Al6N4AsP [Cm] was studied in MACE-MPA-0 (machine-learned potential), where its enthalpy of formation equals -0.99 eV/atom.

AlIn2NP2 [Pm] was studied in TPSS (remark: doubtful: it includes the strain energy of another functional's geometry), where its enthalpy of formation equals -0.21 eV/atom.